crystal & symmetry & case & theory & remark & result \\
\hline
OH-terminated α-cristobalite SiO$_{2}$(101) bearing 4.9 single Si–OH groups per square nanometer & - & O atom (in a molecule with no bond to the surface; bonded to H and C; donating an H bond to O) of intact adsorbed EtCOOH, coverage 0.61 per nm² & r²SCAN on r²SCAN+rVV10 geometries & - & ground-state partial charge on O from Bader analysis -1.26 e; Bader charge on O in the core-hole state, including the charge of the hole -0.74 e; extra electrons in the adsorbate's Bader volumes with the core hole relative to the ground state (overestimate of charge transfer) 0.11 \\
(2×1)-reconstructed Si$_{0.5}$Ge$_{0.5}$(100) with each dimer atom capped by a single H & - & O atom (in C2H5O; bonded to C, and to Si of the surface) of reacted MeCHO (turned into C2H5O (with H from the slab, on Si)), coverage 0.82 per nm² & r²SCAN on r²SCAN+rVV10 geometries & one random arrangement of the alloy; other products may be lower & ground-state partial charge on O from Bader analysis -1.39 e; Bader charge on O in the core-hole state, including the charge of the hole -0.81 e; extra electrons in the adsorbate's Bader volumes with the core hole relative to the ground state (overestimate of charge transfer) 0.22 \\
IrSi & Pnma & interstitial O ($\mathrm{O_{i}}$) diffusion, at the highest saddle for diffusion in three dimensions, O next to 1 Si and 1 Ir, host Si displaced off the lattice sites & DFT-r2SCAN & - & O Bader charge -1.35 e; Bader atomic volume of oxygen 10.2 Å3 \\
hydroxylated m-HfO$_{2}$($\bar{1}$11) slab with 2.3 singly coordinated and 2.3 bridge-bonded OH groups per nm² of surface & - & surface O atom (bonded to 2 H and Hf; donating an H bond to O; 0.2 Å above the adsorbate-free surface's top heavy atom) beside intact adsorbed Mo(CO)6, coverage 0.76 per nm² & r²SCAN on r²SCAN+rVV10 geometries & a bond of the surface opens & ground-state partial charge on O from Bader analysis -1.31 e; Bader charge on O in the core-hole state, including the charge of the hole -0.90 e \\